monoclinic TaAlO<sub>4</sub> (C2/m, no. 12) by DFT-PBEsol (remark: without LO-TO splitting) => top optical phonon 938 cm⁻¹
orthorhombic Ni<sub>5</sub>Ta (Cmmm, no. 65), (001)-plane biaxial strain: -2.25%, cell clamped out of plane by DFT-PBEsol => density of states within about 0.2 eV of the Fermi level 0.760 states/eV per atom, energy relative to the unstrained cell 20.13 meV/atom, mean in-plane stress, positive in tension -13.32 GPa
tetragonal Ru<sub>2</sub>TiMg (P4/mmm, no. 123) by PBEsol+SOC (remark: doubtful: it includes the strain energy of another functional's geometry) => energy of formation -0.29 eV per atom
hexagonal AlZnMo<sub>4</sub>C<sub>2</sub> (P-6m2, no. 187) by DFT-PBEsol => bulk modulus 205 GPa
hexagonal WZnN<sub>2</sub> (P6<sub>3</sub>/mmc, no. 194) by DFT-PBEsol (remark: without LO-TO splitting) => top optical phonon 731 cm⁻¹
rhombohedral BiInHgSe (R3m, no. 160) by PET-OMAD-S (machine-learned potential) => bulk modulus 38 GPa
monoclinic NbLuO<sub>4</sub> (P2/c, no. 13) by DFT-r2SCAN => static permittivity 17.7 [lab value: NbLuO4 (C2/c): static permittivity 17.4 (ceramic, microwave frequency (GHz))]
tetragonal WNb<sub>4</sub> (I4/m, no. 87) by MACE-MPA-0 (machine-learned potential) => lowest optical phonon at the zone centre (negative if imaginary) 131.7 cm⁻¹
hexagonal AuTi<sub>4</sub>C<sub>2</sub>Sb (P-6m2, no. 187) by DFT-PBEsol => volume 14.0 Å³ per atom
orthorhombic ordered Hf<sub>0.5</sub>Zr<sub>0.5</sub>O<sub>2</sub> (Cmmm, no. 65), (100)-plane biaxial strain: +1.5%, cell clamped out of plane by DFT-r2SCAN => energy relative to the unstrained cell 9.980 meV/atom, mean in-plane stress, positive in tension 8.521 GPa
tetragonal AlWMoTi<sub>3</sub> (I4/mmm, no. 139) by OFR2 => density of states within about 0.4 eV of the Fermi level 1.002 states/eV per atom
tetragonal InZn<sub>2</sub>Ca (P4/mmm, no. 123), in the unit cell of CaAu<sub>2</sub>In by DFT-r2SCAN => resistivity times mean free path, ρλ (in the basal plane) 9.006 10⁻¹⁶ Ω m², resistivity times mean free path, ρλ (along c) 7.970 10⁻¹⁶ Ω m²
tetragonal KAg$_{2}$PTe$_{4}$ (I$\bar{4}$2m, #121) by WC => volume 31.3 Å³ per atom
2H-Si, (11-20)-plane biaxial strain: +2%, cell clamped out of plane by DFT-r2SCAN => calculated smallest direct gap 1.236 eV [lab value: unstrained Si (Fd-3m): smallest direct gap 3.4 eV (298 K, at Γ)]
tetragonal CuAuAgSbSe<sub>4</sub> (I-4, no. 82) by vdW-DF2 => volume 29.4 Å³ per atom
tetragonal CuMn (P4/mmm, no. 123) by LDA+SOC => density of states within about 0.4 eV of the Fermi level 0.830 states/eV per atom, largest spin moment on one atom 3.116 μB, largest orbital moment on one atom, in size 0.021 μB